Computed values

compound & symmetry & system & functional & work function [eV] \\
\hline
AlB2(11-20) surface & P6/mmm & slab thickness = 9.0 Å & WC & 4.84 \\
AuAsTe(010) surface & Cm & slab thickness = 4.0 Å & GGA-PBEsol & 3.92 \\
Ta2Ni3Zn(10-10) surface & P63/mmc & slab thickness = 4.2 Å & HSE & 4.05 \\
Zr2ZnIn & - & (100)-oriented film, ~11 Å thick ({110} of the parent tetragonal lattice) & HSE03 & 3.90 \\